{"formula": "hexagonal germanium(IV) oxide", "case": "Mn-for-Ge substitution", "xc": "r²SCAN", "nearest-neighbour distance dNN of Mn (neighbour: O), charge -1 [angstrom]": 1.83, "Mn dopant offset from the lattice site at q = -1 [angstrom]": 0.21}